1. Ga₂AlP₂Sb (space group Imm2), Pb replacing Ga (PbGa) (next to 2 P and 2 Sb), biaxial ε∥ = -2.25% on (001) ≡ {001}_tet, doping level 1/10: LDA (remark: doubtful) net spin magnetic moment per cell 0.387 μB, largest local spin magnetic moment μ_spin 0.066 μB
2. IrO2, (100) film, about 9 Å thick, with Se for the outermost O: r2SCAN+SOC density of states within about 0.2 eV of the Fermi energy 0.591 states/eV per atom